Simulation summary

r²SCAN run on Ca4SnO2 (space group Pnma) finished: formation energy = -1.92 eV per atom
r²SCAN run on Zr2NS2 (space group P-3m1) finished: formation energy = -1.75 eV per atom
r²SCAN run on Nb4Ti2CaN10 (space group #8) finished: formation energy = -1.30 eV per atom
r²SCAN run on LuGeO3 (space group #92) finished: formation energy = -2.75 eV per atom
r²SCAN run on Ir2FeMg2 (space group #139) finished: formation energy = -0.29 eV per atom
r²SCAN run on Zr2LaN3 (space group #71) finished: formation energy = -1.69 eV per atom
r2SCAN+U run on Mn15Si17O48 (space group #1) finished: formation energy = -2.68 eV per atom
r2SCAN+rVV10 run on Cd6ZnSb2Te4 (space group C2) finished: formation energy = -0.32 eV per atom
r2SCAN+rVV10 run on KSiTe2 (space group #114) finished: formation energy = -0.57 eV per atom
HSE06 run on CuAu-ordered AlGaAs2 finished: formation energy = -0.53 eV per atom
r²SCAN run on Pt4Rh (space group #87) finished: formation energy = -0.02 eV per atom
r²SCAN run on MnSc2Mo2O12 (space group Pbcn) finished: formation energy = -2.44 eV per atom
r²SCAN run on AcPdH3 (space group Pm-3m) finished: formation energy = -0.52 eV per atom
r2SCAN+rVV10 run on InMoAs22Te12Se24 (space group P1) finished: formation energy = -0.12 eV per atom
r2SCAN+rVV10 run on Nb4Sb3Se4S4 (space group #2) finished: formation energy = -0.87 eV per atom
r2SCAN+rVV10 run on Y2CsTe3 (space group #194) finished: formation energy = -1.63 eV per atom
r²SCAN run on ZnP2 (space group #33) finished: formation energy = -0.33 eV per atom [experiment: ZnP2 (tetragonal, P41212): formation enthalpy = -101.7 kJ/mol (298 K)]
r2SCAN+U run on AuCu31O48 (space group #146) finished: formation energy = -0.46 eV per atom
r²SCAN run on Sc2S3 (space group #12) finished: formation energy = -2.13 eV per atom [experiment: Sc2S3 (Fddd): formation enthalpy = -1171.5 kJ/mol, or -2.4284 eV/atom (298 K)]
r²SCAN run on W2IrGaY2O12 (space group #4) finished: formation energy = -2.55 eV per atom
r²SCAN run on AgCuAl2Se4 (space group I-42m) finished: formation energy = -0.71 eV per atom
r2SCAN+U run on CoV2O4 (space group I41/amd) finished: formation energy = -2.21 eV per atom
r2SCAN+U run on Cu2Ga4O7 (space group C2/m) finished: formation energy = -1.80 eV per atom
r²SCAN run on ZnPt7Y6 (space group #148) finished: formation energy = -1.19 eV per atom
r²SCAN run on Sn3SiO12P2 (space group #19) finished: formation energy = -2.16 eV per atom
r²SCAN run on Cu4MnO2 (space group #148) finished: formation energy = -0.76 eV per atom
HSE06 run on Fe2O3 (space group #60) finished: formation energy = -1.69 eV per atom [experiment: Fe2O3 (trigonal, R-3c): formation enthalpy = -822.2 kJ/mol, or -1.704 eV/atom (293 K)]
r2SCAN+rVV10 run on Hg10PbGe4Te20 (space group #82) finished: formation energy = -0.12 eV per atom
r²SCAN run on GaZn2O2N (space group #36) finished: formation energy = -1.31 eV per atom
r²SCAN run on Bi2Pd7IrSb6 (space group #164) finished: formation energy = -0.35 eV per atom
r²SCAN run on PdMgSe2 (space group #131) finished: formation energy = -0.78 eV per atom
r²SCAN run on BeHg2F4 (space group #13) finished: formation energy = -2.25 eV per atom